DFT results

Al substituting for Si (6-fold site) in SnGe3Si2N8 in R3m (1 in 4) was studied in mBJ (remark: doubtful), where its net magnetic moment of the simulation cell (spin only) equals 1 Bohr magnetons. The Li(Zn) defect (site 1 of 2) in Zn₃V₂O₈ (trizinc divanadate) in Cmce, #64 (substitution level 1/6) was studied in PBE+U (remark: doubtful: the moment doesn't fit the electron count, so bands are partly filled on this k-mesh), where its net magnetic moment of the simulation cell (spin only) equals 0.567 Bohr magnetons and its largest local spin magnetic moment μ_spin equals 0.052 Bohr magnetons.